We ran HSEsol on a free-standing 2D crystal of monoclinic ordered WSe₀.₅Te₁.₅ (space group Cm) (4L) and found that its theoretical band gap is 0.79 eV.